DFT results

compound & symmetry & functional & incompressibility [GPa] \\
\hline
Fe$_{4}$YZr & F$\bar{4}$3m & r²SCAN & 118 \\
V3C2P & P63/mmc & r²SCAN & 254 \\
tetragonal O$_{3}$PbV & - & r2SCAN+U & 65 \\
Au$_{3}$PdSc$_{2}$ & P4mm & r²SCAN & 132 \\